Calculated properties

* CaAg in P4/mmm: PW91 (remark: doubtful: it includes the strain energy of another functional's geometry) mixing energy relative to Ca and Ag in the Fm-3m structure -336.3 meV/atom